We ran DFT-r2SCAN on rhombohedral SnInRhBa (space group R3m, #160) and found that its enthalpy of formation is -0.56 eV per atom.